## bare Ru(0001) vs. bare amorphous Al2O3, initial uptake of (1-ethyl-1,4-cyclohexadiene)(ethylbenzene)ruthenium with no inhibitor, p_precursor = 10 Pa
transition-state theory on r²SCAN+rVV10 (no better than guessing on published processes) results
remark: this method missed its lab check on sticking probabilities; first steps on ideal surfaces, not a film's selectivity; one patch of a glass that a learned potential made; the limits are for a further step that takes 1 s or no time; this approach missed its lab check on selectivity; uptake on Ru(0001) may be too high; uptake on bare Al2O3 is rough
lower limit of the decimal logarithm of the uptake rate on Ru(0001) relative to that on bare Al2O3 at 250 °C: 0.0
maximum estimated log10 of the Ru(0001) to bare Al2O3 uptake-rate ratio at 250 °C: 5.6